{"compound": "KHSO5·H2O", "space_group": "C2/c, no. 15", "method": "r²SCAN+rVV10", "nearest-neighbour bond length d(H–O) [Å]": 0.98, "smallest oxygen–oxygen separation d_min [Å]": 1.45, "nearest-neighbour bond length d(S–O) [Å]": 1.45, "nearest-neighbour bond length d(K–O) [Å]": 2.72}
{"compound": "Rh2Ga5", "space_group": "C2/c", "method": "DFT-r2SCAN", "nearest-neighbour bond length d(Rh–Ga) [Å]": 2.46}